{"compound": "monoclinic Nb₅Se₈", "space_group": "C2/m", "system": "gap: HSE06, wavelength: 193, period: 100, width: 30, height: 150", "method": "r²SCAN, with independent particles", "refractive index n of the film at 193 nm": 1.89, "k_film(193 nm)": 2.20}
{"compound": "bixbyite In2O3", "space_group": "Ia-3", "observed": "density 7.179 g/cm³ (D5_3), cohesive energy 4.46 eV per atom (heats of formation)", "method": "r²SCAN+rVV10", "D_calc [g/cm³]": 7.10, "energy relative to competing phases [meV atom⁻¹]": -530, "E_coh [eV atom⁻¹]": 4.68}
{"compound": "2H-Si(213̄0) slab", "observed": "Si (Fd-3m): surface energy 1.24 J/m²", "method": "r2SCAN meta-GGA", "γ_surf [J m⁻²]": 1.40}
{"compound": "Ta4W3Ru", "space_group": "Pmmm", "system": "(112) surface", "method": "r2SCAN meta-GGA", "WF [eV]": 4.75}
{"compound": "ilmenite-type MgTiO₃", "observed": "formation enthalpy -1573 kJ/mol (geikielite, rhombohedral, 298 K)", "method": "r²SCAN+U", "formation enthalpy [eV atom⁻¹]": -3.25}
{"compound": "tetragonal Ta₄W(310) slab", "space_group": "I4/m", "method": "r²SCAN+rVV10", "γ_surf [J m⁻²]": 3.11}
{"compound": "tetragonal MgZn₃Se₄", "space_group": "I4̄2m", "method": "HSE06 with spin-orbit coupling where it matters, averaged at 300 K, over all directions", "direction-averaged hole mass from HSE06 [m₀]": 0.78}
{"compound": "tetragonal Ag₂CdGeS₄", "space_group": "I4̄", "observed": "Ag2CdGeS4 (orthorhombic): density 4.8334 g/cm³ (calculated from X-ray cell)", "method": "r2SCAN meta-GGA", "D_calc [g/cm³]": 4.76, "energy relative to competing phases [meV atom⁻¹]": -9, "E_coh [eV atom⁻¹]": 3.26}
{"compound": "Sc2CoIn", "space_group": "P4/mmm", "method": "r²SCAN+rVV10", "intermediate-to-maximum principal plasma frequency ratio": 1, "solar-weighted absorptance of a planar surface [%]": 50, "daylight transmittance at a film thickness of 10 nm [%]": 27, "localised surface plasmon Q factor (−ε1/ε2) for 633 nm light": 0.00, "spectral reflectance at 633 nm [%]": 44, "absolute reflectance anisotropy between polarizations at 633 nm [points]": 6}
{"compound": "cubic Mg₂Ge₃O₈", "space_group": "P4₃32", "method": "r²SCAN, of the electrons alone, at long wavelengths", "linear birefringence": 0.000, "refractive index": 1.797}
{"compound": "TiNi6Ga", "space_group": "P4/mmm", "system": "(112) surface", "method": "r2SCAN meta-GGA", "WF [eV]": 4.91}
{"compound": "InVO4", "space_group": "Cmcm", "method": "r²SCANh", "magnetic moment per atom [μB/atom]": 0.00}